Simulation summary

Calculations on NbMoAs4 (Cm, monoclinic) (-1.2% axial strain in the [010] direction) with SCAN yield an electronic density of states near the Fermi level (within about 0.2 eV) of 0.453 states/eV per atom.
With DFT (r2SCAN), we obtain for rock-salt tin monophosphide an electronic density of states near the Fermi level (within about 0.2 eV) of 0.309 states/eV per atom and a mean magnitude of the group velocity on the Fermi surface of 14.19 10⁵ m/s.